First-principles data

1. monoclinic HfO2, complex formed by C substituting for O and Ti substituting for Hf, lowest-energy configuration for each charge state: hybrid DFT (HSE06) (remark: not checked against measurements) change in charged-state formation energy at E_F = VBM, q = +2, hydrostatic ΔV/V = -1.5% -54 meV, change in charged-state formation energy at E_F = VBM, q = +2, hydrostatic ΔV/V = +1.5% 27 meV, ΔE_form (-2% biaxial strain, (001) plane, q = +2, E_F at VBM) -217 meV, ΔE_form (+2% biaxial strain, (001) plane, q = +2, E_F at VBM) 8 meV, formation energy change ΔE_form at the VBM for defect charge +2 (uniaxial stress ∥ [100], -1% strain) -11 meV, formation energy change ΔE_form at the VBM for defect charge +2 (uniaxial stress ∥ [100], +1% strain) 5 meV
2. zinc-blende GaAs [F-43m], P substituting for Ga, lowest-energy configuration for each charge state: hybrid DFT (HSE06) change in charged-state formation energy at E_F = VBM, q = +1, hydrostatic ΔV/V = -1.5% 17 meV, change in charged-state formation energy at E_F = VBM, q = +1, hydrostatic ΔV/V = +1.5% -17 meV, ΔE_f at -2% biaxial strain in the (001) plane, lowest-energy defect orientation, q = +1, E_F = E_VBM 93 meV, ΔE_f at +2% biaxial strain in the (001) plane, lowest-energy defect orientation, q = +1, E_F = E_VBM 100 meV, formation enthalpy change of the defect in charge state +1 with uniaxial loading along [110] to -1% strain, preferred orientation, Fermi energy at the valence-band edge 56 meV, formation enthalpy change of the defect in charge state +1 with uniaxial loading along [110] to +1% strain, preferred orientation, Fermi energy at the valence-band edge 15 meV
3. β-Ga2O3, complex formed by Li substituting for Ga and Li substituting for Ga, lowest-energy configuration for each charge state: hybrid DFT (HSE06) (remark: the pair may not be bound; the supercell may bias an open shell's anisotropy; not checked against measurements) change in charged-state formation energy at E_F = VBM, q = -3, hydrostatic ΔV/V = -1.5% 90 meV, change in charged-state formation energy at E_F = VBM, q = -3, hydrostatic ΔV/V = +1.5% -109 meV, ΔE_form (-2% biaxial strain, (001) plane, q = -3, E_F at VBM) 138 meV, ΔE_form (+2% biaxial strain, (001) plane, q = -3, E_F at VBM) -565 meV, formation energy change ΔE_form at the VBM for defect charge -3 (uniaxial stress ∥ [100], -1% strain) 28 meV, formation energy change ΔE_form at the VBM for defect charge -3 (uniaxial stress ∥ [100], +1% strain) -40 meV
4. beta-Si3N4, complex formed by C substituting for Si and P substituting for Si, lowest-energy configuration for each charge state: hybrid DFT (HSE06) (remark: the supercell may bias an open shell's anisotropy; not checked against measurements) formation energy relative to the unstrained crystal at -1.5% hydrostatic volume strain, defect charge 0 -185 meV, formation energy relative to the unstrained crystal at +1.5% hydrostatic volume strain, defect charge 0 174 meV, formation enthalpy change of the defect in charge state 0 with -2% equibiaxial strain in the (001) plane -699 meV, formation enthalpy change of the defect in charge state 0 with uniaxial loading along [100] to -1% strain, preferred orientation -130 meV, formation enthalpy change of the defect in charge state 0 with uniaxial loading along [100] to +1% strain, preferred orientation 71 meV
5. low quartz (SiO2), Re substituting for Si, lowest-energy configuration for each charge state: hybrid DFT (HSE06) (remark: the supercell may bias an open shell's anisotropy; not checked against measurements) change in charged-state formation energy at E_F = VBM, q = +2, hydrostatic ΔV/V = -1.5% 4 meV, change in charged-state formation energy at E_F = VBM, q = +2, hydrostatic ΔV/V = +1.5% 4 meV, ΔE_form (-2% biaxial strain, (001) plane, q = +2, E_F at VBM) -59 meV, ΔE_form (+2% biaxial strain, (001) plane, q = +2, E_F at VBM) 97 meV, formation enthalpy change of the defect in charge state +2 with uniaxial loading along [100] to -1% strain, preferred orientation, Fermi energy at the valence-band edge -17 meV, formation enthalpy change of the defect in charge state +2 with uniaxial loading along [100] to +1% strain, preferred orientation, Fermi energy at the valence-band edge 39 meV
6. wurtzite AlN [P63mc], Li on Al's site next to O on N's site, in its lowest form at each charge: hybrid DFT (HSE06) (remark: not checked against measurements) formation energy relative to the unstrained crystal at -1.5% hydrostatic volume strain, defect charge 0 30 meV, formation energy relative to the unstrained crystal at +1.5% hydrostatic volume strain, defect charge 0 -39 meV, formation enthalpy change of the defect in charge state 0 with -2% equibiaxial strain in the (001) plane 146 meV, formation enthalpy change of the defect in charge state 0 with +2% equibiaxial strain in the (001) plane -204 meV, formation enthalpy change of the defect in charge state 0 with uniaxial loading along [100] to -1% strain, preferred orientation 23 meV, formation enthalpy change of the defect in charge state 0 with uniaxial loading along [100] to +1% strain, preferred orientation -37 meV
7. anatase TiO2 [I41/amd], complex formed by Mg substituting for Ti and a H interstitial, lowest-energy configuration for each charge state: hybrid DFT (HSE06) (remark: not checked against measurements) change in charged-state formation energy at E_F = VBM, q = -1, hydrostatic ΔV/V = -1.5% 94 meV, ΔE_form (-2% biaxial strain, (001) plane, q = -1, E_F at VBM) 305 meV, formation enthalpy change of the defect in charge state -1 with uniaxial loading along [100] to -1% strain, preferred orientation, Fermi energy at the valence-band edge 41 meV
8. InGaZnO4 [P2/m], Li on Zn's site next to N on O's site, with its cations ordered, in its lowest form at each charge: hybrid DFT (HSE06) (remark: the pair may not be bound; not checked against measurements) change in charged-state formation energy at E_F = VBM, q = -2, hydrostatic ΔV/V = -1.5% -41 meV, change in charged-state formation energy at E_F = VBM, q = -2, hydrostatic ΔV/V = +1.5% 20 meV, ΔE_form (-2% biaxial strain, (001) plane, q = -2, E_F at VBM) 217 meV, ΔE_form (+2% biaxial strain, (001) plane, q = -2, E_F at VBM) -301 meV, formation energy change ΔE_form at the VBM for defect charge -2 (uniaxial stress ∥ [100], -1% strain) 18 meV, formation energy change ΔE_form at the VBM for defect charge -2 (uniaxial stress ∥ [100], +1% strain) -24 meV
9. C [Fd-3m], F on C's site, in its lowest form at each charge: hybrid DFT (HSE06) formation energy relative to the unstrained crystal at -1.5% hydrostatic volume strain, defect charge 0 306 meV, formation energy relative to the unstrained crystal at +1.5% hydrostatic volume strain, defect charge 0 -304 meV, formation energy relative to the unstrained crystal at -2% biaxial strain in the (001) plane, most stable orientation, defect charge 0 699 meV, formation energy relative to the unstrained crystal at +2% biaxial strain in the (001) plane, most stable orientation, defect charge 0 -761 meV, formation enthalpy change of the defect in charge state 0 with uniaxial loading along [110] to -1% strain, preferred orientation 148 meV, formation enthalpy change of the defect in charge state 0 with uniaxial loading along [110] to +1% strain, preferred orientation -210 meV
10. rutile SnO2 [P42/mnm], Mn on Sn's site, in its lowest form at each charge: hybrid DFT (HSE06) (remark: the supercell may bias an open shell's anisotropy; a doubtful electronic state; not checked against measurements) change in charged-state formation energy at E_F = VBM, q = -1, hydrostatic ΔV/V = -1.5% -56 meV, change in charged-state formation energy at E_F = VBM, q = -1, hydrostatic ΔV/V = +1.5% 14 meV, ΔE_form (-2% biaxial strain, (001) plane, q = -1, E_F at VBM) -147 meV, ΔE_form (+2% biaxial strain, (001) plane, q = -1, E_F at VBM) -123 meV, formation energy change ΔE_form at the VBM for defect charge -1 (uniaxial stress ∥ [100], -1% strain) -4 meV, formation energy change ΔE_form at the VBM for defect charge -1 (uniaxial stress ∥ [100], +1% strain) -11 meV
11. HfZrO4 [Pc], Ge on Hf's site, an ordered alloy, in its lowest form at each charge: hybrid DFT (HSE06) (remark: the supercell may bias an open shell's anisotropy; not checked against measurements) change in charged-state formation energy at E_F = VBM, q = +1, hydrostatic ΔV/V = -1.5% -3 meV, change in charged-state formation energy at E_F = VBM, q = +1, hydrostatic ΔV/V = +1.5% -19 meV, ΔE_form (-2% biaxial strain, (001) plane, q = +1, E_F at VBM) -62 meV, ΔE_form (+2% biaxial strain, (001) plane, q = +1, E_F at VBM) -106 meV, formation energy change ΔE_form at the VBM for defect charge +1 (uniaxial stress ∥ [100], -1% strain) 37 meV, formation energy change ΔE_form at the VBM for defect charge +1 (uniaxial stress ∥ [100], +1% strain) -57 meV
12. zinc-blende GaP, P self-interstitial, lowest-energy configuration for each charge state: hybrid DFT (HSE06) (remark: not checked against measurements) change in charged-state formation energy at E_F = VBM, q = +1, hydrostatic ΔV/V = -1.5% 192 meV, change in charged-state formation energy at E_F = VBM, q = +1, hydrostatic ΔV/V = +1.5% -188 meV, ΔE_f at -2% biaxial strain in the (001) plane, lowest-energy defect orientation, q = +1, E_F = E_VBM 49 meV, ΔE_f at +2% biaxial strain in the (001) plane, lowest-energy defect orientation, q = +1, E_F = E_VBM -311 meV, formation enthalpy change of the defect in charge state +1 with uniaxial loading along [110] to -1% strain, preferred orientation, Fermi energy at the valence-band edge 34 meV, formation enthalpy change of the defect in charge state +1 with uniaxial loading along [110] to +1% strain, preferred orientation, Fermi energy at the valence-band edge -88 meV
13. α-GaN, complex formed by B substituting for Ga and a vacant N site, lowest-energy configuration for each charge state: hybrid DFT (HSE06) (remark: not checked against measurements) change in charged-state formation energy at E_F = VBM, q = +3, hydrostatic ΔV/V = -1.5% 6 meV, change in charged-state formation energy at E_F = VBM, q = +3, hydrostatic ΔV/V = +1.5% -16 meV, ΔE_form (-2% biaxial strain, (001) plane, q = +3, E_F at VBM) 261 meV, ΔE_form (+2% biaxial strain, (001) plane, q = +3, E_F at VBM) 49 meV, formation enthalpy change of the defect in charge state +3 with uniaxial loading along [100] to -1% strain, preferred orientation, Fermi energy at the valence-band edge 99 meV, formation enthalpy change of the defect in charge state +3 with uniaxial loading along [100] to +1% strain, preferred orientation, Fermi energy at the valence-band edge 20 meV
14. 3C-SiC [F-43m], vacant Si site, lowest-energy configuration for each charge state: hybrid DFT (HSE06) (remark: the same atoms are lower as another defect; not checked against measurements) change in charged-state formation energy at E_F = VBM, q = +1, hydrostatic ΔV/V = -1.5% 68 meV, change in charged-state formation energy at E_F = VBM, q = +1, hydrostatic ΔV/V = +1.5% -81 meV, ΔE_f at -2% biaxial strain in the (001) plane, lowest-energy defect orientation, q = +1, E_F = E_VBM 116 meV, formation enthalpy change of the defect in charge state +1 with uniaxial loading along [110] to -1% strain, preferred orientation, Fermi energy at the valence-band edge 72 meV, formation enthalpy change of the defect in charge state +1 with uniaxial loading along [110] to +1% strain, preferred orientation, Fermi energy at the valence-band edge -29 meV
15. sinoite (Si2N2O), complex formed by F substituting for O and an O-on-N antisite, lowest-energy configuration for each charge state: hybrid DFT (HSE06) (remark: not checked against measurements) formation energy relative to the unstrained crystal at -1.5% hydrostatic volume strain, defect charge 0 -38 meV, formation energy relative to the unstrained crystal at +1.5% hydrostatic volume strain, defect charge 0 43 meV, formation enthalpy change of the defect in charge state 0 with -2% equibiaxial strain in the (001) plane -173 meV, formation enthalpy change of the defect in charge state 0 with +2% equibiaxial strain in the (001) plane 134 meV, strain-induced shift in formation energy for charge state q = 0, uniaxial stress along [100], ε = -1% -121 meV, strain-induced shift in formation energy for charge state q = 0, uniaxial stress along [100], ε = +1% 115 meV
16. fcc Ir, Cr on a lattice site: DFT-PBEsol (remark: this method missed its lab check) change in defect formation energy at -1.5% volumetric strain under hydrostatic deformation -98 meV, E_f(ε) − E_f(0) for biaxial strain ε = -2% in the (111) plane -216 meV, ΔE^f (σ ∥ [100], ε = -1%) -29 meV, ΔE^f (σ ∥ [100], ε = +1%) 25 meV
17. alpha-Al2O3, complex formed by F substituting for O and F substituting for O, lowest-energy configuration for each charge state: hybrid DFT (HSE06) (remark: not checked against measurements) change in charged-state formation energy at E_F = VBM, q = -2, hydrostatic ΔV/V = -1.5% 348 meV, change in charged-state formation energy at E_F = VBM, q = -2, hydrostatic ΔV/V = +1.5% -357 meV, ΔE_form (-2% biaxial strain, (001) plane, q = -2, E_F at VBM) 605 meV, formation enthalpy change of the defect in charge state -2 with uniaxial loading along [100] to -1% strain, preferred orientation, Fermi energy at the valence-band edge 27 meV, formation enthalpy change of the defect in charge state -2 with uniaxial loading along [100] to +1% strain, preferred orientation, Fermi energy at the valence-band edge -321 meV
18. Mg1 O1 [Fm-3m], complex formed by Na substituting for Mg and a vacant Mg site, lowest-energy configuration for each charge state: hybrid DFT (HSE06) (remark: the supercell may bias an open shell's anisotropy; not checked against measurements) formation energy relative to the unstrained crystal at -1.5% hydrostatic volume strain, defect charge 0 115 meV, formation energy relative to the unstrained crystal at +1.5% hydrostatic volume strain, defect charge 0 -122 meV, formation energy relative to the unstrained crystal at -2% biaxial strain in the (001) plane, most stable orientation, defect charge 0 172 meV, formation energy relative to the unstrained crystal at +2% biaxial strain in the (001) plane, most stable orientation, defect charge 0 -262 meV, formation enthalpy change of the defect in charge state 0 with uniaxial loading along [110] to -1% strain, preferred orientation 18 meV, formation enthalpy change of the defect in charge state 0 with uniaxial loading along [110] to +1% strain, preferred orientation -69 meV
19. B2 RuAl, Sn substituting for Al: DFT-PBEsol (remark: not checked against measurements) change in defect formation energy at -1.5% volumetric strain under hydrostatic deformation 134 meV, change in defect formation energy at +1.5% volumetric strain under hydrostatic deformation -128 meV, E_f(ε) − E_f(0) for biaxial strain ε = -2% in the (001) plane 205 meV, E_f(ε) − E_f(0) for biaxial strain ε = +2% in the (001) plane -161 meV, ΔE^f (σ ∥ [100], ε = -1%) 33 meV, ΔE^f (σ ∥ [100], ε = +1%) -29 meV
20. Te1 Zn1 [F-43m], complex formed by a H interstitial and a H interstitial, lowest-energy configuration for each charge state: hybrid DFT (HSE06) (remark: not checked against measurements) formation energy relative to the unstrained crystal at -1.5% hydrostatic volume strain, defect charge 0 28 meV, formation energy relative to the unstrained crystal at +1.5% hydrostatic volume strain, defect charge 0 -27 meV, formation energy relative to the unstrained crystal at -2% biaxial strain in the (001) plane, most stable orientation, defect charge 0 38 meV, formation energy relative to the unstrained crystal at +2% biaxial strain in the (001) plane, most stable orientation, defect charge 0 -34 meV, formation enthalpy change of the defect in charge state 0 with uniaxial loading along [110] to -1% strain, preferred orientation 8 meV, formation enthalpy change of the defect in charge state 0 with uniaxial loading along [110] to +1% strain, preferred orientation -10 meV
21. wurtzite ZnO [P63mc], Na on Zn's site, in its lowest form at each charge: hybrid DFT (HSE06) (remark: not checked against measurements) change in charged-state formation energy at E_F = VBM, q = -1, hydrostatic ΔV/V = -1.5% 64 meV, change in charged-state formation energy at E_F = VBM, q = -1, hydrostatic ΔV/V = +1.5% -67 meV, ΔE_form (-2% biaxial strain, (001) plane, q = -1, E_F at VBM) 75 meV, ΔE_form (+2% biaxial strain, (001) plane, q = -1, E_F at VBM) -107 meV, formation energy change ΔE_form at the VBM for defect charge -1 (uniaxial stress ∥ [100], -1% strain) -6 meV, formation energy change ΔE_form at the VBM for defect charge -1 (uniaxial stress ∥ [100], +1% strain) -30 meV
22. fcc Ni, Ge on a lattice site: RPBE (remark: this method missed its lab check) change in defect formation energy at -1.5% volumetric strain under hydrostatic deformation 38 meV, change in defect formation energy at +1.5% volumetric strain under hydrostatic deformation -36 meV, E_f(ε) − E_f(0) for biaxial strain ε = -2% in the (111) plane 68 meV, E_f(ε) − E_f(0) for biaxial strain ε = +2% in the (111) plane -71 meV, ΔE^f (σ ∥ [100], ε = -1%) 7 meV, ΔE^f (σ ∥ [100], ε = +1%) -8 meV
23. B20 CoSi [P213], Li on Co's site: DFT-PBEsol (remark: not checked against measurements) change in defect formation energy at -1.5% volumetric strain under hydrostatic deformation 42 meV, change in defect formation energy at +1.5% volumetric strain under hydrostatic deformation -45 meV, E_f(ε) − E_f(0) for biaxial strain ε = -2% in the (001) plane 69 meV, E_f(ε) − E_f(0) for biaxial strain ε = +2% in the (001) plane -69 meV, ΔE^f (σ ∥ [100], ε = -1%) 13 meV, ΔE^f (σ ∥ [100], ε = +1%) -12 meV
24. Mo [Im-3m], S on a lattice site: DFT-PBEsol (remark: a doubtful electronic state; this method missed its lab check) change in defect formation energy at -1.5% volumetric strain under hydrostatic deformation -105 meV, change in defect formation energy at +1.5% volumetric strain under hydrostatic deformation 84 meV, formation energy shift under -2% in-plane biaxial strain on (110), energetically preferred orientation -209 meV, formation energy shift under +2% in-plane biaxial strain on (110), energetically preferred orientation 31 meV, formation energy at -1% strain under [100] uniaxial stress relative to the unstrained crystal, energetically most favourable orientation -42 meV, formation energy at +1% strain under [100] uniaxial stress relative to the unstrained crystal, energetically most favourable orientation 21 meV